1. B2 RhY in Pm-3m, r2SCAN-relaxed structure: r2SCAN Sharvin conductance per unit area through the (001) plane 0.478 ×10¹⁵ S/m², Sharvin conductance per unit area through the (110) plane 0.517 ×10¹⁵ S/m², Sharvin conductance per unit area through the (111) plane 0.534 ×10¹⁵ S/m²